Simulation summary

r²SCAN+rVV10 shifted to the HSE06 gap run on Ag₂CaGeSe₄ in No. 31 finished: n(0) = 2.53, ε_∞ = 6.42, optical constant n at 589 nm = 2.89, zero-frequency electronic birefringence Δn(0) = 0.046, double refraction for 589 nm light = 0.105, direct absorption onset at α = 1 μm⁻¹ = 1.97 eV
r²SCAN shifted to the HSE06 gap run on silica in No. 63 finished: n(0) = 1.39, ε_∞ = 1.93, optical constant n at 589 nm = 1.40, zero-frequency electronic birefringence Δn(0) = 0.001, double refraction for 589 nm light = 0.001, constringence = 87 [expt.: SiO2 (amorphous): refractive index 1.46 (infrared); SiO2 (quartz (amethyst), P3121): size of the birefringence 0.009 (single crystal); SiO2 (α-quartz, P3121): electronic permittivity 2.4]
r²SCAN+rVV10 shifted to the HSE06 gap run on K₃Sb₂Cl₉ in No. 164 finished: n(0) = 2.00, ε_∞ = 3.99, optical constant n at 589 nm = 2.14, zero-frequency electronic birefringence Δn(0) = 0.014, double refraction for 589 nm light = 0.002, constringence = 7.2
r²SCAN+rVV10 shifted to the HSE06 gap run on C₁₆H₁₉NO₃S in No. 1 finished: n(0) = 1.75, ε_∞ = 3.05, optical constant n at 589 nm = 1.80, zero-frequency electronic birefringence Δn(0) = 0.286, double refraction for 589 nm light = 0.336, constringence = 18
r²SCAN+U shifted to the HSE06 gap run on Co₆Ba₆O₁₆F in No. 8 finished: n(0) = 2.32, ε_∞ = 5.37, optical constant n at 589 nm = 2.59, zero-frequency electronic birefringence Δn(0) = 0.133, double refraction for 589 nm light = 0.237, direct absorption onset at α = 1 μm⁻¹ = 2.13 eV
r²SCAN+rVV10 shifted to the HSE06 gap run on Zn₂AgRbCl₆ in No. 15 finished: n(0) = 1.69, ε_∞ = 2.86, optical constant n at 589 nm = 1.71, zero-frequency electronic birefringence Δn(0) = 0.026, double refraction for 589 nm light = 0.028, constringence = 41
r²SCAN shifted to the HSE06 gap run on SrLu2O4 in Fd-3m finished: n(0) = 1.86, ε_∞ = 3.46, optical constant n at 589 nm = 1.89, constringence = 43, direct absorption onset at α = 1 μm⁻¹ = 5.19 eV, calculated energy difference ΔE (absorption onset minus band gap) = 0.28 eV
r²SCAN shifted to the HSE06 gap run on ScInTeO6 in P-31c finished: n(0) = 1.96, ε_∞ = 3.85, optical constant n at 589 nm = 2.00, zero-frequency electronic birefringence Δn(0) = 0.091, double refraction for 589 nm light = 0.094, constringence = 34